## amorphous GaZnO_x (Ga/Zn = 1/1), Ga atom (bonded to 4 O; to 5 O without the defect; 2.10 Å from the defect) at an O vacancy (charge +2; the missing O was bonded to 1 Ga and 3 Zn; nearest metals Ga at 2.1 Å, Zn at 2.7 Å, Zn at 2.8 Å, Zn at 2.9 Å and Ga at 3.2 Å)
HSE06 on r2SCAN geometries results
remark: such values missed their lab check; a learned potential made the glass; includes a lasting rearrangement of the glass
gallium-71 quadrupolar coupling C_Q: 23.5 MHz

## amorphous In-Ga oxide (In:Ga = 1:5), Ga atom (bonded to 4 O at 1.83 to 1.95 Å), defect-free, quenched sample 3
r2SCAN with semicore states results
remark: such values missed their lab check; a learned potential made the glass; the sign means little, as η is near 1
gallium-71 quadrupolar coupling C_Q: 28.4 MHz

## amorphous 1:4:1 indium-gallium-zinc oxide, Ga atom (bonded to 4 O; 2.53 Å from the defect) at interstitial H (charge -1; as H on metal; nearest metals Ga at 1.7 Å, Zn at 1.9 Å, Ga at 2.5 Å, Ga at 2.6 Å and Ga at 3.2 Å)
HSE06 on r2SCAN geometries results
remark: such values missed their lab check; a learned potential made the glass; usually not the lowest form at this charge
gallium-71 quadrupolar coupling C_Q: -25.2 MHz

## amorphous 2:1:3 indium-gallium-zinc oxide, Ga atom (bonded to 4 O at 1.82 to 1.87 Å), defect-free, quenched sample 3
LAK on r2SCAN geometries results
remark: such values missed their lab check; a learned potential made the glass
gallium-71 quadrupolar coupling C_Q: -13.9 MHz